When the reaction Co(acac)2* → Co(CH3C(O)CHC(CH2)O)(acac)* + H* on Si-terminated CoSi2(111) precovered with 16.1 Si per nm² (1.49 nm² cell, acac: acetylacetonate) is calculated with rev-vdW-DF2 (remark: this method missed its lab check on clean surfaces' barriers), the activation barrier from the adsorbed reactant is 1.00 eV, the energy of the transition state relative to the gas-phase reactant is -0.97 eV and the energy of the transition state less that on the clean surface, both relative to the gas is 0.53 eV. When the gas-phase oxidative addition Ru(cymene) + HF → RuH(cymene)F (cymene: p-cymene) is calculated with PW6B95-D3(BJ)//ωB97X-D3(BJ) (ωB97X-V for some structures) (remark: the same calculation in ωB97M-V missed its lab check on transition metals' reaction enthalpies), the reaction enthalpy at 298 K is -171.7 kJ/mol.